Calculated properties

Q: What does r²SCANh give for LuCrO4 (space group I41/amd)?
A: The calculated energy gap is 1.3 eV.

Q: What does DD-r²SCANH with spin-orbit coupling give for monoclinic ordered Zr0.75Ti0.25Mo2O8 (space group C2)?
A: The calculated energy gap is 4.8 eV.

In the lab, ZnTe0.5S0.5 (alloy) shows a band gap of 2.36 eV.
Task: estimate the HSE06 result for tetragonal ordered ZnTe0.5S0.5 (space group P-4m2).
Answer: calculated energy gap 1.9 eV

Task: estimate the r2SCAN result for hexagonal Er5Pt3 intermetallic (space group P63/mcm) (remark: 4f levels left out).
Answer: calculated energy gap 0.0 eV